Calculated properties

Task: estimate the PBEsol result for the band of the Ge-S stretch of SH bonded to Ge (2 modes per cell) at the reacting site before the step S-H* + MoO2Cl2 → S-MoO2Cl* + HCl on SH/H-terminated Ge(100)-(2×1) (one of each per dimer, all SH on the same side of the dimer row) (A$_{cell}$ = 1.3 nm²).
Answer: bond length averaged over the stretching bonds 2.243 Å

Task: estimate the r2SCAN result for a missing O atom near the interface of noncrystalline SiO$_2$ with the β-Ga$_2$O$_3$(010) surface (4.3 Å into the amorphous SiO2 from interface 1, at a site bonded to 2 Si, Fermi level at the VBM of β-Ga2O3, against O2 molecules) (remark: one site in one model; not checked against measurements).
Answer: formation energy (q = +1) 4.68 eV and formation energy (q = 0) 5.22 eV

Q: What does harmonic transition-state theory on r²SCAN+rVV10//rev-vdW-DF2 give for the reaction Ru(dmpd)2* → Ru(CH3C(CH2)CHC(CH2)CH2)(dmpd)* + H* on Ru(10-15) precovered with 5.9 O per nm² (1.69 nm² cell, dmpd: 2,4-dimethylpentadienyl) (remark: the same calculation in rev-vdW-DF2 missed its lab check on clean surfaces' barriers; the layer rearranges into a higher form than its reference, and a lower one may exist; the search may have missed a lower arrangement of the layer; may be too fast, as any rise to the separated fragments isn't counted)?
A: The log10 of the forward rate constant in s⁻¹ at 200 °C is 7.9, the log10 of the forward rate constant in s⁻¹ at 300 °C is 8.7, the log10 of the forward rate constant in s⁻¹ at 400 °C is 9.3 and the log10(s$_r$) at 300 °C, with s$_r$ the reactive sticking coefficient without blocking by the layer is 0.0.

Q: What does HSE06 give for a Co atom occupying a Sn lattice site in rutile O$_2$Sn (P4$_2$/mnm, No. 136) (charge +1, spin 1, about C2v symmetry, nucleus: Sn with 6 O at 2.06 to 2.09 Å, 3.15 Å from the atom with the most spin, mean of 2 alike) (remark: the ground state is unsure)?
A: The ∫(ρ↑ − ρ↓) dV over the atom's Voronoi cell is -0.002 electrons, the l = 0 projected spin population in the atom's PAW sphere is -0.001 electrons, the local p-channel spin population (PAW-sphere projection) is -0.001 electrons and the d-orbital spin population in the atom's PAW sphere is -0.001 electrons.